{"compound": "CaFeSi4O10", "space_group": "P4/ncc", "method": "r²SCAN+U", "number of electrons in occupied 3d states per Fe atom": 6.1, "VBM-referenced center of mass of the occupied Fe 3d partial DOS [eV]": -3.22, "number of electrons in occupied 3p states per Si atom": 0.9, "VBM-referenced center of mass of the occupied Si 3p partial DOS [eV]": -6.42, "number of electrons in occupied 2p states per O atom": 5.2, "VBM-referenced center of mass of the occupied O 2p partial DOS [eV]": -4.43}
{"compound": "MgCuIn2", "space_group": "P4mm", "method": "r2SCAN", "atomic volume [Å³ per atom]": 20.3}
{"compound": "Pd4Au5Bi", "space_group": "C2/m", "method": "r2SCAN", "imaginary dielectric function ε_2 (interband only) at 3 eV": 11, "imaginary dielectric function ε_2 (interband only) at 5 eV": 5.6}
{"compound": "NiPtCu3", "space_group": "Pnma", "method": "r2SCAN", "magnetic moment per atom [μ_B/atom]": 0.10}
{"compound": "SrAuTeO6", "space_group": "C2", "method": "r2SCAN", "Pugh's ductility index (B/G)": 2.29, "longitudinal wave velocity [km/s]": 4.82, "v_t [km/s]": 2.53, "v_m [km/s]": 2.83, "T_D [K]": 344, "minimum lattice thermal conductivity [W/(m·K)]": 0.92}
{"compound": "Ba2BiVO6", "space_group": "Cmc21", "method": "r²SCAN shifted to the HSE06 gap", "refractive index at 589 nm for light polarized along a": 2.01, "refractive index for 589 nm light polarised parallel to the b-axis": 1.94, "c-axis refractive index at 589 nm": 2.07}
{"compound": "Ca2Cu3ZnSi4", "space_group": "P-4m2", "method": "r2SCAN", "magnitude of C_Q(Zn) [MHz]": 5.50, "highest NQR transition frequency for Zn [MHz]": 1.65}
{"compound": "KAsClF3", "space_group": "P-1", "method": "r2SCAN", "single-crystal elastic constant C45 [GPa]": -1.1, "single-crystal elastic constant C46 [GPa]": -2.4, "single-crystal elastic constant C56 [GPa]": -0.5}